First-principles data

## AlN(10-10) on a ZnWO4(010) substrate
r²SCAN+rVV10 with HSE06 band edges results
valence band offset (AlN relative to ZnWO4): 1.83 eV
conduction band offset (AlN relative to ZnWO4): 3.12 eV

## ZnTe(111)A/SrZn2As2(0001), fit 2
r²SCAN+rVV10 results
interface separation energy: 0.771 J/m2
shortest nearest-neighbor distance across the interface: 2.62 angstrom
interface dipole barrier: -0.210 eV

## film of Ta2AlC(0001) on hexagonal MoS2(0001)
r²SCAN+rVV10 with HSE06 band edges results
remark: this method failed a lab check: a barrier's change between two metals on one substrate
ΦBn: 0.651 eV
ΦBp: 0.795 eV

## film of TaSe3(001) on Sc4C3(110)
r²SCAN+rVV10 with HSE06 band edges results
remark: this method failed a lab check: a barrier's change between two metals on one substrate
ΦBn: 0.795 eV
ΦBp: 0.174 eV

## TiSe2(0001)/LaSb5O12(10-11)
r²SCAN+rVV10 results
shortest nearest-neighbor distance across the interface: 1.74 angstrom
interface dipole barrier: -1.37 eV

## GaN covered by HfSiO4
DFT-r2SCAN results
remark: a learned potential made the glass
insulator density: 5.17 g/cm^3
relative permittivity of the insulating film at optical frequencies: 2.93

## film of SrHg(110) on ZrGeTe4(010)
r²SCAN+rVV10 with HSE06 band edges results
remark: this method failed a lab check: a barrier's change between two metals on one substrate
ΦBn: -0.00254 eV
ΦBp: 0.641 eV

## FePt(100)/LaRh2(110), fit 3
r²SCAN+rVV10 results
interface separation energy: 4.34 J/m2
shortest nearest-neighbor distance across the interface: 2.71 angstrom
contact potential difference (CPD): 0.834 eV

## vertical PtSe2/SnSe heterostructure of monolayers
r²SCAN+rVV10 results
interlayer binding energy: 21.3 meV/Å²
separation between the two sheets: 3.22 angstrom
interfacial dipole step ΔV: 0.282 eV

## Ba3In2O6(001) on a monoclinic Ga2O3(100) substrate
r²SCAN+rVV10 with HSE06 band edges results
valence band offset (Ba3In2O6 relative to Ga2O3): 1.41 eV
conduction band offset (Ba3In2O6 relative to Ga2O3): -0.641 eV

## ZrTe(10-11)/rhombohedral GeTe(11-20)
r²SCAN+rVV10 results
remark: this method failed a lab check: work of separation
interface separation energy: 1.76 J/m2

## FeP2(010) on a ScAl3N4(010) [wurtzite (11-20)] substrate, fit 2
r²SCAN+rVV10 with HSE06 band edges results
valence band offset (FeP2 relative to ScAl3N4): 1.76 eV
conduction band offset (FeP2 relative to ScAl3N4): -1.66 eV

## Cu(110)/Lu2WO6(100), fit 3
r²SCAN+rVV10 results
shortest nearest-neighbor distance across the interface: 1.91 angstrom
interface dipole barrier: 0.535 eV

## P-4m2 InGaSb2(001) [zincblende (100)] on Fm-3m NaF(100)
r²SCAN+rVV10 with HSE06 band edges results
valence band offset (InGaSb2 relative to NaF): 5.99 eV
conduction band offset (InGaSb2 relative to NaF): -2.73 eV

## AlGa3N4(010) [wurtzite (11-20)] on a trigonal GeO2(10-10) substrate
r²SCAN+rVV10 with HSE06 band edges results
valence band offset (AlGa3N4 relative to GeO2): 1.19 eV
conduction band offset (AlGa3N4 relative to GeO2): -0.510 eV

## Ti8ON7 [Fm-3m]
DFT-r2SCAN results
rigidity modulus: 186 GPa
modulus of elasticity in tension: 458 GPa

## Cu2O(111) on a MgAl2C2(0001) substrate
r²SCAN+rVV10 with HSE06 band edges results
valence band offset (Cu2O relative to MgAl2C2): -0.789 eV
conduction band offset (Cu2O relative to MgAl2C2): -1.36 eV

## film of α-W(100) on CaO(100)
r²SCAN+rVV10 with HSE06 band edges results
remark: this method failed a lab check: a barrier's change between two metals on one substrate
ΦBn: 1.09 eV
ΦBp: 4.22 eV

## PrHg(110)/CdTe(110)
r²SCAN+rVV10 results
remark: this method failed a lab check: work of separation
interface separation energy: 1.24 J/m2

## AgAlS2(101) on a PbSe(110) substrate
r²SCAN+rVV10 with HSE06 band edges results
valence band offset (AgAlS2 relative to PbSe): -1.01 eV
conduction band offset (AgAlS2 relative to PbSe): 1.87 eV

## film of Au(110) on Sr3SiO(100)
r²SCAN+rVV10 with HSE06 band edges results
remark: this method failed a lab check: a barrier's change between two metals on one substrate
ΦBn: 0.780 eV
ΦBp: -0.0968 eV

## MgPd(110)/MgB2(10-11)
r²SCAN+rVV10 results
interface separation energy: 2.41 J/m2
shortest nearest-neighbor distance across the interface: 2.35 angstrom
contact potential difference (CPD): 0.619 eV

## Fd-3m Ge(111) on P-3m1 HfS2(0001)
r²SCAN+rVV10 results
interface separation energy: 0.508 J/m2
shortest nearest-neighbor distance across the interface: 2.47 angstrom
interface dipole barrier: -0.788 eV

## Ta(100)/Ca3PN(100), fit 2
r²SCAN+rVV10 results
remark: this method failed a lab check: work of separation
interface separation energy: 2.04 J/m2